DFT results

At the Boltzmann equation in PET-MAD, on a structure that the potential relaxed and DFT didn't level, cubic BeAl2S4 (beryllium aluminum sulfide) in Fd-3m, #227 (temperature: 300, grain: 20) shows a mean lattice thermal conductivity in grains of 20 nm at 300 K by the Boltzmann equation in a learned potential of 4.95 W/(m K).

According to Boltzmann equation in PET-MAD, on a structure that the potential relaxed and DFT didn't, orthorhombic ZnSnO2F2 in Cmmm, #65 (temperature: 300, grain: 20) has a mean lattice thermal conductivity in grains of 20 nm at 300 K by the Boltzmann equation in a learned potential of 4.94 W/(m K).

At the Boltzmann equation in PET-MAD, on a structure that the potential relaxed and DFT didn't level, rhombohedral LiScS2 (lithium scandium sulfide) in R-3m, #166 (temperature: 300, grain: 20) shows a mean lattice thermal conductivity in grains of 20 nm at 300 K by the Boltzmann equation in a learned potential of 3.32 W/(m K).

At the Boltzmann equation in PET-MAD, on a structure that the potential relaxed and DFT didn't level, tetragonal ZnIn2GeN4 in I-42m, #121 (temperature: 300, grain: 20) shows a mean lattice thermal conductivity in grains of 20 nm at 300 K by the Boltzmann equation in a learned potential of 6.36 W/(m K).

According to Boltzmann equation in PET-MAD, on a structure that the potential relaxed and DFT didn't, orthorhombic MgAlRhO4 (magnesium aluminum rhodium oxide) in Imma, #74 (temperature: 300, grain: 20) has a mean lattice thermal conductivity in grains of 20 nm at 300 K by the Boltzmann equation in a learned potential of 11.26 W/(m K).

According to Boltzmann equation in PET-MAD, on a structure that the potential relaxed and DFT didn't, rutile hafnium oxide in P4_2/mnm, #136 (temperature: 300, grain: 20) has a mean lattice thermal conductivity in grains of 20 nm at 300 K by the Boltzmann equation in a learned potential of 9.02 W/(m K).

At the Boltzmann equation in PET-MAD, on a structure that the potential relaxed and DFT didn't level, rhombohedral Mg2ZnN2 (magnesium zinc nitride) in R-3m, #166 (temperature: 300, grain: 20) shows a mean lattice thermal conductivity in grains of 20 nm at 300 K by the Boltzmann equation in a learned potential of 9.36 W/(m K).

At the Boltzmann equation in PET-MAD, on a structure that the potential relaxed and DFT didn't level, tetragonal ZnSiN2 (zinc silicon nitride) in I-42d, #122 (temperature: 300, grain: 20) shows a mean lattice thermal conductivity in grains of 20 nm at 300 K by the Boltzmann equation in a learned potential of 6.10 W/(m K).

According to Boltzmann equation in PET-MAD, on a structure that the potential relaxed and DFT didn't, rhombohedral ZnAl10O16 (zinc aluminum oxide) in R3m, #160 (temperature: 300, grain: 20) has a mean lattice thermal conductivity in grains of 20 nm at 300 K by the Boltzmann equation in a learned potential of 5.19 W/(m K).

According to Boltzmann equation in PET-MAD, on a structure that the potential relaxed and DFT didn't, ZnAl4P4S in R3m (temperature: 300, grain: 20) has a mean lattice thermal conductivity in grains of 20 nm at 300 K by the Boltzmann equation in a learned potential of 6.47 W/(m K).

According to Boltzmann equation in PET-MAD, on a structure that the potential relaxed and DFT didn't, rhombohedral GaAl4N5 (gallium aluminum nitride) in R3m, #160 (temperature: 300, grain: 20) has a mean lattice thermal conductivity in grains of 20 nm at 300 K by the Boltzmann equation in a learned potential of 21.65 W/(m K).

According to Boltzmann equation in PET-MAD, on a structure that the potential relaxed and DFT didn't, BeAlAsTe in R3m (temperature: 300, grain: 20) has a mean lattice thermal conductivity in grains of 20 nm at 300 K by the Boltzmann equation in a learned potential of 6.64 W/(m K).

According to Boltzmann equation in PET-MAD, on a structure that the potential relaxed and DFT didn't, MgZnO2 in P4/mmm (temperature: 300, grain: 20) has a mean lattice thermal conductivity in grains of 20 nm at 300 K by the Boltzmann equation in a learned potential of 6.44 W/(m K).

According to Boltzmann equation in PET-MAD, on a structure that the potential relaxed and DFT didn't, ZnAl3O4N in R3m (temperature: 300, grain: 20) has a mean lattice thermal conductivity in grains of 20 nm at 300 K by the Boltzmann equation in a learned potential of 9.33 W/(m K).

At the Boltzmann equation in PET-MAD, on a structure that the potential relaxed and DFT didn't level, rhombohedral CaHgO2 (calcium mercury oxide) in R-3m, #166 (temperature: 300, grain: 20) shows a mean lattice thermal conductivity in grains of 20 nm at 300 K by the Boltzmann equation in a learned potential of 5.23 W/(m K).

According to Boltzmann equation in PET-MAD, on a structure that the potential relaxed and DFT didn't, rhombohedral ZnAlON in R3m, #160 (temperature: 300, grain: 20) has a mean lattice thermal conductivity in grains of 20 nm at 300 K by the Boltzmann equation in a learned potential of 13.77 W/(m K).